crystal, space group, functional, result
CaY6Se8, Fm-3m, r²SCAN+rVV10, main component Vzz of the EFG tensor at Ca 0.00 ×10²¹ V/m²; main component Vzz of the EFG tensor at Y 0.80 ×10²¹ V/m²; asymmetry parameter η of the Y EFG tensor 0.64
Ag5ZnSb, P4/mmm, DFT (r2SCAN), main component Vzz of the EFG tensor at Zn -1.30 ×10²¹ V/m²; asymmetry parameter η of the Zn EFG tensor 0.00; magnitude of CQ(Zn) 3.83 MHz; highest Zn NQR frequency 1.15 MHz; main component Vzz of the EFG tensor at Sb 5.14 ×10²¹ V/m²; asymmetry parameter η of the Sb EFG tensor 0.00